the bcc W(110) / 7 N atoms per nm² / fcc Cu(111) junction, listed from the bottom up, matched at 14:18 surface cells, strained by up to 1.3%, each crystal's close-packed rows turned from the last one's by 6° | GGA-PBEsol (remark: the same calculation in r2SCAN missed its lab check; an idealized interface; a lower structure may exist) | lowest work of separation over all cuts 2.15 J m⁻²
Σ27 (552)[1-10] symmetric tilt grain boundary in bcc Mo | GGA-PBEsol (remark: not checked against measurements) | work of separation 4.54 J m⁻²
(120) twin boundary in m-HfO$_{2}$ | GGA-PBEsol (remark: not checked against measurements; a lower structure may exist) | work of separation 1.80 J m⁻²
the Σ5 (430)/(100)[001] asymmetric tilt grain boundary in bcc W | GGA-PBEsol (remark: not checked against measurements) | work of separation 5.45 J m⁻²